Simulation summary

the reaction Ir(hfac)(CO)2(g) + HCOOH(g) → Ir(s) + 2 CF3CHO(g) + 4 CO(g) + 1/2 H2(g) (hfac: hexafluoroacetylacetonate) was studied in RPBE//rev-vdW-DF2 (remark: this method missed its lab check, putting depositions too far uphill), where its electronic energy of reaction equals 3.79 eV, its free energy change of the reaction at 200 °C, 1 bar of each gas equals -0.16 eV, its free energy change of the reaction at 300 °C, 1 bar of each gas equals -0.88 eV and its free energy change of the reaction at 400 °C, 1 bar of each gas equals -1.60 eV. An O atom (bonded to 1 In and 2 Zn at 1.92 to 2.05 Å) in amorphous 1:3:2 indium-gallium-zinc oxide (defect-free quenched configuration #6) was studied in LAK on r²SCAN geometries (remark: such values missed their lab check; a learned potential made the glass), where its ¹⁷O quadrupolar coupling constant C_Q equals 4.36 MHz. Within HSE06 (relaxed in HSE06), O_i in a-InGaZnO₄ (quench rate 270 K/ps) (remark: a learned potential made the glass; not checked against measurements, and a related check on crystals missed) is found to have a standard deviation over sites of the Fermi level at which charge states -1 and -2 have equal formation energy of 0.20 eV and an intersite standard deviation of the height of the (0/-2) level above the top of the valence band of 0.20 eV. Within hybrid DFT (HSE06), a substitutional Pt impurity at the Mg site in Mg1 O1 (charge 0, spin 1, about Oh symmetry, nucleus: Pt with 6 O at 2.23 Å, part of the defect and with the most spin) (remark: transition-metal guests' couplings missed their lab check; much of the isotropic part may be the PAW potential's error; the orbital term is left out, and may be large) is found to have an average of the three principal values of the ¹⁹⁵Pt hyperfine tensor of -1498 MHz. cation-anion co-doped m-HfO₂ (P21/c), Gd on 6.25% of cation sites, F on 3.12% of anion sites (stress-free, Hf₃₀Gd₂O₆₂F₂ SQS supercell, one configuration) was studied in DFT (PBEsol) (remark: not checked against measurements), where its ΔE relative to the polar Pca2_1 phase equals -50.2 meV per formula unit. A surface O atom (bonded to 3 Hf, and to W of the adsorbate; 1.3 Å below the adsorbate-free surface's top heavy atom) beside the adsorbed product of the step O-H* + W(NtBu)2(NMe2)2 → O-W(NtBu)2(NMe2)* + HNMe2 on hydroxylated (1̄11) face of monoclinic-phase HfO₂ bearing 2.3 terminal and 2.3 bridging OH groups per square nanometer (coverage 0.76 × 10¹⁴ cm⁻²) was studied in r²SCAN on r²SCAN+rVV10 geometries (remark: the product may have lower forms), where its ground-state QTAIM charge of O equals -1.35 e and its atoms-in-molecules (AIM) charge on O with the core vacancy present and its charge counted equals -0.83 e. Within RPBE//rev-vdW-DF2, SiCl₄ adsorbed on Si-terminated MnP-type RhSi(011) (axes b < a < c) precovered with 20.2 Rh per nm² (cell cross-section 1.58 nm^2) (remark: the same calculation in rev-vdW-DF2 missed its lab check on clean surfaces) is found to have an adsorption energy (negative values indicate binding) of 0.27 eV. Within optB88-vdW//rev-vdW-DF2, CHCHCCHCHCHCCH* + O* -> CHCHCCHCHCHCC* + OH* on Rh (100) (remark: the same calculation in rev-vdW-DF2 missed its lab check) is found to have an activation barrier with respect to the separately adsorbed reactants of 1.29 eV. Within LDA on r²SCAN+rVV10 geometries, an orthorhombic (Pca2_1) Hf₀.₅Zr₀.₅O₂(001) ferroelectric capacitor with W(110) electrodes at zero bias (8 cation planes thick, ordered alloy, bcc W strained to fit the film, abrupt single-domain model, polarization counted from cubic fluorite, with Sr in place of all the outermost cations and 1 O removed for each outermost cation at its top interface, polarized toward the top interface) (remark: the same calculation in HSE06 missed its lab check; the film became distorted at an interface) is found to have an n-type SBH (polarization away from the interface) of 1.55 eV, an electron barrier Φe at the interface with positive bound polarization charge of 2.17 eV, a Schottky barrier for holes ΦBp (P away from the contact) of 2.48 eV and a Φp (P pointing toward the interface) of 1.86 eV. Within hybrid DFT (HSE06), the F interstitial complexed with a substitutional Sc impurity at the Ga site in Ga1 N1 (charge 0, spin 1/2, about Cs symmetry, nucleus: Ga with 4 N at 1.94 to 1.95 Å, 4.15 Å from the atom with the most spin, mean of 2 alike) (remark: this charge is never the stable one; the isotropic part lacks core polarization) is found to have a ⁶⁹Ga isotropic hyperfine coupling of -2.97 MHz and a b(⁶⁹Ga) (axial hf term, A∥ = a + 2b) of 1.62 MHz. A substitutional Ge impurity at the La site in hexagonal La₂O₃ (spin-polarized, total moment 1 μB at charge state 0 and 0 μB at charge state -1, not the lowest-energy structure but a metastable one at charge state -1) was studied in HISS (remark: one charge is never the lowest (negative U); the host also self-traps holes; such values missed their lab check), where its Eem for hole capture at q = -1 (vertical, if radiative) equals 1.61 eV and its vertical optical transition energy for hole ionization at q = 0 equals 5.42 eV. The reaction Ge-H* + WF6 → Ge-F* + WHF5 (ligand's swap with surface hydrogen) on germanium (100)-(2×1) surface, dimer dangling bonds each saturated by one H (periodic surface cell, 1.28 nm²) was studied in transition-state theory on HSE06-D3(BJ)//r²SCAN+rVV10 with a ωB97M-V cluster correction (remark: not checked against measurements; a higher saddle may lie on the way; the products lie above the transition state), where its base-10 logarithm of the per-site rate (s⁻¹, per free site) of barrier crossing from the gas at 1 Torr and 100 °C equals -8.7, its base-10 logarithm of the per-site rate (s⁻¹, per free site) of barrier crossing from the gas at 1 Torr and 200 °C equals -6.6, its base-10 logarithm of the per-site rate (s⁻¹, per free site) of barrier crossing from the gas at 1 Torr and 300 °C equals -5.2, its base-10 logarithm of the per-site rate (s⁻¹, per free site) of barrier crossing from the gas at 1 Torr and 400 °C equals -4.2, its log10 k (s⁻¹) for barrier crossing from the adsorbed state, 100 °C equals -2.7 and its log10 k (s⁻¹) for barrier crossing from the adsorbed state, 200 °C equals 0.3. Within DFT (r2SCAN), an O atom (bonded to 4 In; 3.79 Å from the defect) at interstitial H (charge -1; as a hydroxyl; nearest metals Ga at 2.7 Å, Zn at 2.7 Å, In at 2.8 Å, In at 3.0 Å and In at 3.2 Å) in amorphous 10:1:1 indium-gallium-zinc oxide (remark: not checked against measurements; a learned potential made the glass; it may ionize in a larger cell; metals trap two of the electrons, and in HSE06 such forms are almost never as stable as charge +1; includes a lasting rearrangement of the glass; without the cell's charged background, about 0.2 eV higher per unit of positive charge; with the core hole its sign may differ) is found to have an initial-state O 1s core-level shift (CLS) from the mean O binding energy in the defect-free film of 0.17 eV and an O 1s BE shift (initial state only, same atom, defective minus pristine) of 0.39 eV. The O vacancy complexed with a substitutional Ca impurity at the Al site in alpha-Al₂O₃ (R3̄c, rhombohedral) (charge -1, atom: Al with 5 O at 1.85 to 2.02 Å, 1.8 Å from the defect) was studied in r²SCAN ΔSCF (remark: such values missed their lab check, which had only other elements), where its Al 2p binding energy shift with respect to the pristine bulk equals -1.32 eV, its Al 2p initial-state CLS vs. defect-free bulk equals -0.68 eV and its final-state term of the Al 2p CLS (referenced to the defect-free bulk) equals -0.64 eV. An In atom (with a share of the trapped electrons; neighbours O at 2.15, 2.15, 2.18, 2.21 and 2.45 Å; nearest metal In at 2.86 Å; 2.67 Å from the defect) at interstitial H (charge -1; as a hydroxyl; nearest metals In at 2.4 Å, In at 2.5 Å, In at 2.7 Å, In at 2.9 Å and In at 2.9 Å) in amorphous In₂O₃ (a-In₂O₃) was studied in HSE06 ΔSCF on r²SCAN geometries (remark: not checked against measurements; a learned potential made the glass; it may ionize in a larger cell; metals trap two of the electrons, and in HSE06 such forms are almost never as stable as charge +1; includes a lasting rearrangement of the glass; without the cell's charged background, about 0.2 eV higher per unit of positive charge), where its In 3d XPS binding energy shift vs. the mean over In atoms in the defect-free film equals -0.89 eV. The H interstitial complexed with a substitutional Zn impurity at the Ga site in Ga1 P1 (charge -1, spin 1/2, about Cs symmetry, nucleus: Ga with 4 P at 2.34 to 2.37 Å and 1 H at 2.54 Å, 3.85 Å from the atom with the most spin, mean of 2 alike) was studied in r²SCAN on HSE06 geometries (remark: this charge is never the stable one; the isotropic part lacks core polarization; in a test radical the isotropic part was over 25% off the all-electron value), where its ⁶⁹Ga isotropic hyperfine coupling equals 196 MHz and its b(⁶⁹Ga) (axial hf term, A∥ = a + 2b) equals 4.09 MHz. An ordered monolayer of the phosphonic acid C11H25O3P (R-PO(OH)2 → RPO3H* + H*, R = undecyl, H* on a surface anion) on bare wurtzite ZnO(10-10) (3.98 molecules per nm², 2 per cell) was studied in optB88-vdW on rev-vdW-DF2 geometries (remark: this kind of calculation missed its lab check; such changes were mostly too negative; a proton has passed between the heads, so the equation gives their average form), where its surface-dipole contribution to the work function change on coating (vacuum-level step, no band bending) equals -0.27 eV. Within PBEsol ΔSCF on r²SCAN geometries, an O atom (bonded to 3 Al at 1.75 to 1.94 Å; 2.4 Å from the defect's centre; 3.0 Å into the amorphous Al2O3 from the electrode's outer plane) at an O vacancy (1.2 Å outside the electrode's outer plane) in a stack of amorphous Al₂O₃ layer between (110)-oriented molybdenum electrodes with an additional 6.2 oxygen atoms per square nanometre (remark: atoms' shifts narrowly missed their lab check; one small model of the interface; the stack has a lower, rebuilt form; the oxide's binding energies are probably too high) is found to have an O 1s XPS peak position in binding energy (EF = 0, calibrated to one measured peak) of 531.34 eV. Within optB86b-vdW on r²SCAN geometries, Cr diffusing by the vacancy mechanism in Al1 Ni1 (Pm3̄m, cubic) (at a Ni lattice site with a paired Ni vacancy, rich limits bounded by the pure elements or by spontaneously forming vacancies, no competing compounds included) (remark: the same calculation in r2SCAN missed its lab check; an upper bound; diffusion in real samples may be far faster) is found to have an activation energy of diffusion with equilibrium vacancies, Ni-rich of 3.54 eV and an activation energy of diffusion with equilibrium vacancies, Al-rich of 2.48 eV. Within LAK on r²SCAN geometries, a Ga atom (neighbours O at 1.79, 1.84, 1.86 and 1.92 Å; nearest metal Ga at 2.86 Å; 3.55 Å from the defect) at an O vacancy (charge +2; the missing O was bonded to 3 Ga; nearest metals Ga at 2.0 Å, Ga at 2.5 Å, Ga at 3.1 Å, Ga at 3.5 Å and Ga at 3.5 Å) in gallium zinc oxide (amorphous, 2 Ga per 1 Zn) (remark: such values missed their lab check; a learned potential made the glass; the sign means little, as η is near 1) is found to have a ⁷¹Ga quadrupolar coupling constant C_Q of -21.0 MHz and a quadrupolar asymmetry parameter ηQ of 0.95. Within DFT (r2SCAN), Ga at the Σ7 (321)[-111] symmetric tilt grain boundary in bcc Mo (substituting on the most compressed Mo site, one solute atom per 0.93 nm²) (remark: this method missed its lab check) is found to have a segregation energy relative to a substitutional site in bulk Mo (negative = favorable segregation) of -0.70 eV. Within DFT (r2SCAN), Pd3Be (Cmcm) (remark: not checked against measurements) is found to have an electron-phonon coupling constant λ of 0.142, an electron–phonon transport coupling parameter λtr for current along a of 0.129, a transport e-ph coupling strength in the b direction, λtr,b of 0.137, a transport EPC constant λtr (c axis) of 0.151 and a logarithmically averaged phonon energy ħω_log of 14.2 meV. a wurtzite AlN(0001) film sandwiched between Ti-terminated TiN(111) electrodes under short-circuit conditions (8 cation planes thick, rock-salt TiN strained to fit the film, abrupt single-domain model, with 1/3 N added for each outermost cation at its top interface, polarized away from the top interface, at the interface that the polarization points away from) was studied in r²SCAN+rVV10 (remark: not checked against measurements), where its surface density of contacts between the film's N and the electrode's Ti equals 24.0 per nm², its shortest N(film)–Ti(electrode) distance equals 1.85 angstrom, its avg. contact length, film N to electrode Ti equals 1.94 angstrom, its surface density of contacts between the film's Al and the electrode's Ti equals 36.0 per nm², its shortest Al(film)–Ti(electrode) distance equals 3.02 angstrom and its avg. contact length, film Al to electrode Ti equals 3.13 angstrom. Within hybrid DFT (HSE06), Se on O's site in monoclinic ZrO2 (P21/c) (on the O site with 3 Zr neighbours at a mean 2.09 Å, net spin 0 μB at charge +2 and 1 μB at charge +1, in a metastable form at charge +2) (remark: it has rearranged away from the named sites; one charge is never the lowest (negative U)) is found to have a total mass-weighted distortion ΔQ (+2/+1) of 4.78 amu^½ Å and a peak atomic displacement for the +2/+1 charge-state pair of 0.41 angstrom. Within r²SCAN+rVV10, the reaction Ge-Se + HBr → Ge-Br + H-Se of one molecule with one Ge-Se bond in non-crystalline GeSe₂ (in the transition-state structure for one 2.5 Å bond of the attacked GeSe3 unit, selected for a low-energy TS, the leaving Se bridging 2 Ge at an angle of 93°) (remark: a learned potential made the glass) is found to have an imaginary frequency ωi of the unstable mode in an otherwise rigid glass of 40 1/cm, an internuclear distance r between the attacked germanium and the leaving selenium of 3.18 angstrom, an internuclear distance r between the attacked germanium and the bromine of the attacking molecule of 3.28 angstrom, a distance of the transferred hydrogen atom from the molecule's bromine atom of 1.67 angstrom and a distance of the transferred hydrogen atom from the leaving selenium atom of 1.76 angstrom. Within B3LYP-D4/C-PCM with no outer waters, the [Ru(C₂H₄NO₂)₂(H₂O)₂] species in an aqueous medium (octahedral, singlet, ligand bound by 2 amine N and 2 carboxyl O; ligand, in any protonation state: glycinate) is found to have a harmonic frequency of the highest-energy normal mode of 3819 1/cm. Within ωB97M-V//r²SCAN+rVV10, the etch step H2O2(g) → H2O (near the surface, with no covalent bond to it) + O (on a further C and a further H), with the surface's C-H parted (the first reaction of H2O2 near the C-C back bond of (*C)2(*CH)CH) on diamond(100)(2×1) with each dimer atom capped by one H (1.01 nm^2 surface supercell) (remark: r2SCAN+rVV10 missed its lab check on barriers; another bond may react more easily; its electronic state is in doubt) is found to have a barrier height measured from the adsorbed state of 2.26 eV, an ETS − E_separated reactants of 2.03 eV, a reverse activation barrier, Ea,rev of 5.24 eV and an effective activation energy Ea,eff (largest uphill climb from any state to a later one) of 2.26 eV. Within TASK on r²SCAN geometries, InAlP₂ in the P-4m2 structure with 6.25% substitution of Al by Ge (6.8×10²⁰ cm⁻³) (atomically ordered alloy, neutral dopants on a regular lattice, r2SCAN cell of the dopant-free crystal, SOC off) (remark: not checked against measurements; other states lie between the host-like edges; the band edge that is followed isn't the host's outermost in this method) is found to have a calculated doping-induced band gap change between the host-like band edges of -0.009 eV. Within DD-r²SCAN, the H interstitial complexed with a substitutional S impurity at the O site in α-quartz SiO₂ (spin-polarized, total moment 1 μB at charge state 0 and 0 μB at charge state -1, not the lowest-energy structure but a metastable one at charge state -1) (remark: one charge is never the lowest (negative U); such values missed their lab check) is found to have an E_rel (q = 0, from the q = -1 geometry) of 2.77 eV and an E_rel (q = -1, from the q = 0 geometry) of 2.78 eV. Within r²SCAN+rVV10 on rev-vdW-DF2 geometries, an ordered monolayer of the alcohol C8H18O (R-OH → RO* + ½ H2, R = octyl) on bare Ta(110) (4.35 molecules per nm², 1 per cell) (remark: not checked against measurements) is found to have a reaction energy per molecule relative to the uncoated surface and gas-phase molecules (negative = favorable) of -2.98 eV and a work function of the unfunctionalized surface of 5.01 eV. the elementary step *HfNI₃ → *HfI₃ + *N on the Hf/N-terminated (100) facet of HfN was studied in harmonic transition-state theory on optB88-vdW//rev-vdW-DF2 (remark: the same calculation in rev-vdW-DF2 missed its lab check on barriers; further bonds break past the saddle), where its log10 of the forward rate coefficient in s⁻¹ at 200 °C equals -21.9, its log10 of the forward rate coefficient in s⁻¹ at 300 °C equals -15.8, its log10 of the forward rate coefficient in s⁻¹ at 400 °C equals -11.6 and its 300 °C reverse rate constant per site at unit coverages, log10(k/s⁻¹) equals 8.4. A substitutional Sr impurity at the Ge site in Ge4 S1 Se3 (P1̄, triclinic) (ordered alloy, Wyckoff 2i, site coordination 1 S + 2 Se, d_avg = 2.53 Å) was studied in r²SCAN+rVV10, where its Bader charge on Sr for defect charge state q = 0 equals 1.49 e.